| Formula | System | Method | Remark | Valence band maximum below the vacuum level [eV] |
|---|---|---|---|---|
| ordered Hf$_{0.5}$Ti$_{0.5}$S$_2$ | atomically thin sheet | DFT-HSE06 | - | 6.6 |
| MoS$_2$ (molybdenum disulphide) | atomically thin sheet, uniaxial Δa/a$_0$ = +1% at fixed transverse dimensions, with a the shortest lattice vector | DFT (LDA) | - | 6.0 |
| Sb2O2ClBr | sheet, +4.8% uniaxial strain in its plane, at right angles to a shortest lattice vector, other dimensions held | DFT (LDA) | - | 7.1 |
| InS (indium monosulfide) | atomically thin sheet, keeping the InSe lattice | PBE+D3(BJ) | - | 6.3 |
| CdSc$_2$Se$_4$ | atomically thin sheet, keeping the MgSc$_2$Se$_4$ lattice | DFT-r2SCAN | - | 5.6 |
| CdCl2 | sheet | PBEsol+D3(BJ) | - | 7.8 |
| W2S3Se | sheet | DFT-PBEsol | doubtful | 5.8 |
| InSe (indium monoselenide) | atomically thin sheet | DFT-PBEsol | - | 5.4 |
| GaS (gallium(II) sulfide) | atomically thin sheet | DFT (LDA) | - | 6.3 |
| ordered Mo$_{0.75}$W$_{0.25}$S$_2$ | atomically thin sheet, biaxially strained in plane by +0.8% | DFT-PBE | - | 5.8 |
| HfS2 | sheet, -1% uniaxial strain along a shortest lattice vector | DFT-PBEsol | - | 6.4 |
| Sb$_2$Te$_3$ (antimony(III) telluride) | atomically thin sheet | LAK | - | 5.1 |
| ordered SnS$_{0.5}$Se$_{1.5}$ | atomically thin sheet | DFT-r2SCAN | doubtful | 6.4 |
| GeBiSbTe4 | sheet | DFT (LDA) | doubtful | 5.5 |
| GeBi2Te4 | sheet, +0.8% biaxial strain in its plane | optB88-vdW | doubtful | 5.5 |
| BiSbS$_3$ | atomically thin sheet | DFT-PBE | doubtful | 6.1 |
| Hf$_2$SnS$_6$ | atomically thin sheet, keeping the Hf$_2$TiS$_6$ lattice | rev-vdW-DF2 | - | 6.4 |
| Hf4TiSe10 | sheet, +2% biaxial strain in its plane | LAK | - | 6.1 |
| Bi2OSe2 | sheet | optB88-vdW | - | 5.5 |
| Sb2Se2Te | sheet | DFT-PBEsol | doubtful | 5.0 |
| HfSnS$_4$ | atomically thin sheet | DFT-PBEsol | - | 6.5 |
| HfSn2SSe5 | sheet, +1.5% biaxial strain in its plane | DFT (LDA) | - | 6.1 |
| BiSbTe$_3$ | atomically thin sheet | HSE06@PBE | doubtful | 5.2 |
| SnBiSbTe4 | sheet | DFT (LDA) | - | 5.1 |